DFT results

With PBEsol, we obtain for monoclinic Cs₂Ag₃I₂Br₃ (space group C2/m, no. 12) (remark: doubtful: it relaxed to a cell whose proportions differ from the given one's by over 8%) a V/N of 33.9 A^3/atom.

Calculations on tetragonal Ga₇N₅P₂ (space group I-4m2, no. 119) (-2% [001] uniaxial strain) with PET-OMAD-S (machine-learned potential) yield a V/N of 13.4 A^3/atom.

Calculations on Sc5Ag4In (space group P4/mmm) (+0.75% biaxial strain in the (001) plane) with vdW-DF3-opt1 yield a V/N of 19.9 A^3/atom.

With TM, we obtain for Cd3MnS3Se (space group P4/mmm) (remark: not the ground state) a V/N of 20.0 A^3/atom.

Calculations on VMnCoPt (space group Pmmm) with PBEsol (remark: doubtful) yield a V/N of 12.1 A^3/atom.

Calculations on orthorhombic NaLi₃ZrSe₂S₂ (space group Cmm2, no. 35) with PET-MAD-S 1.6+D3(BJ) (machine-learned potential) yield a V/N of 25.3 A^3/atom.

With r²SCAN-L, we obtain for Pb3CdSe4 (space group P4/mmm) (-1% biaxial strain in the (100) plane) a V/N of 27.9 A^3/atom.

Calculations on cubic Ni₆BBi₂ (space group Fm-3m, no. 225) (+1% [110] uniaxial strain) with r2SCAN yield a V/N of 13.0 A^3/atom.